| Crystal | Space group | Case | Method | Remark | Result | experiment |
|---|---|---|---|---|---|---|
| NaSrCaInBr6 | R3 | - | MACE-MPA-0 (machine-learned potential) | - | Voigt–Reuss–Hill shear modulus 6.33 GPa; VRH Young's modulus 17.10 GPa; second-order elastic constant C11 27.76 GPa; second-order elastic constant C12 16.42 GPa; second-order elastic constant C13 15.32 GPa; second-order elastic constant C33 23.40 GPa | - |
| ZnZrN2 | I-42d | - | r²SCAN | without LO-TO splitting | maximum zone-center phonon frequency (no LO-TO splitting) 728 cm-1 | - |
| MgCdSSe | Pmm2 | at 0.5 GPa | GGA-PBEsol | - | average volume per atom 25.1 Å3/atom | - |
| GdYIr3Ga | R3m | - | GGA-PBEsol | - | volumetric mass density 14.07 g/cm^3; mean distance to the closest neighbouring atom 2.691 Å; avg. distance from Y to its 16 NNs 3.150 Å; avg. distance from Gd to its 16 NNs 3.150 Å | - |
| W | P6/mmm | - | r²SCAN | - | volumetric mass density 18.74 g/cm^3; mean distance to the closest neighbouring atom 2.584 Å; length of lattice vector a 4.673 Å; lattice parameter c 2.584 Å; avg. 1NN shell distance (W site) 2.875 Å | W (bcc, Im-3m): density = 19.3 g/cm³ (wire) |
| GaAlN2 | R3m | at 2 GPa | LDA | - | average volume per atom 10.5 Å3/atom | - |
| ScSe | P6_3/mmc | - | HSE | - | theoretical energy band gap 0.00 eV | - |
| Sn5GeSi3C3 | Cm | - | r²SCAN | - | volumetric mass density 5.296 g/cm^3; mean distance to the closest neighbouring atom 2.228 Å; length of lattice vector a 6.672 Å; lattice constant b 11.55 Å; lattice parameter c 6.770 Å; conventional unit-cell parameter β 109.1 deg | - |
| MnPd2Pb | Fm-3m | - | r²SCAN | - | DOS near E_F (about ±0.2 eV) 0.437 states/eV per atom; avg. Fermi velocity v_F 7.316 10⁵ m/s; degree of spin polarisation around E_F 1.79 %; largest local magnetic moment (spin contribution) 4.375 μ_B | - |
| GaAl4P3As2 | R3m | - | HSE | - | average volume per atom 21.5 Å3/atom | - |
| TiPtS2Te2 | P3m1 | - | LDA | - | theoretical energy band gap 0.00 eV | - |
| InAlBSb3 | P3m1 | - | HSE | - | lowest ω_opt(Γ) (< 0 if imaginary) 38.18 cm-1 | - |